Simulation summary

Crystal, Symmetry, Method, Single-crystal elastic constant C11 [GPa], Single-crystal elastic constant C12 [GPa], Single-crystal elastic constant C13 [GPa], Single-crystal elastic constant C33 [GPa], Single-crystal elastic constant C44 [GPa], Single-crystal elastic constant C14 [GPa]
NbMo2Se2S4, R3m, r2SCAN+rVV10, 198, 61.5, 10.8, 49.3, 13.1, 1.1